First-principles data

The etch step Cl2(g) → Cl (on a further Si) + Cl (on a further Si), with the surface's Si-Si and Si-Si parted, and Si-F formed (the first reaction of Cl2 near the Si-Si back bond of (*Si)SiF3; once the site has reacted with 2 F2) on Si(111) surface with each topmost Si atom bonded to one F atom (periodic slab with a lateral area of 1.15 nm²) was studied in r²SCAN+rVV10 (remark: a ligand bridges two atoms, which the equation doesn't show; an adsorbed atom starts beneath the surface), where its change in surface-normal dipole per cell with products adsorbed vs. the pre-reaction surface (outward positive) equals 0.18 e Å.
The etch step (*O)SiF3 + HCOOH(g) → *OH + SiF3(OCHO)(g) (HCOOH breaking the last Si-O back bond; once the site has reacted with 2 HF) on α-cristobalite SiO₂ cut along the (101) plane and hydroxylated to 4.9 Q³ Si–OH groups per nm² (periodic slab with a lateral area of 1.63 nm²) was studied in r²SCAN+rVV10 (remark: the saddle covers only a later part of the step; the saddle may be that of another motion), where its Δμ_⊥ per cell (initial surface → TS, outward positive) equals -0.12 e Å.
The etch step (*Ge)GeHF2 + H2O(g) → *GeH + GeHF2(OH)(g) (H2O breaking the last Ge-Ge back bond) on Ge(111) surface with each topmost Ge atom bonded to one H atom (periodic slab with a lateral area of 1.25 nm²) was studied in r²SCAN+rVV10, where its Δμ_⊥ per cell (initial surface → TS, outward positive) equals 0.42 e Å, its Hirshfeld charge on the reacting O atom at the transition state equals -0.17 e, its Hirshfeld charge on the reacting H atom at the transition state equals 0.06 e and its change in outward dipole moment per cell after the reaction step and removal of any gaseous product, relative to the surface before the step equals 0.27 e Å.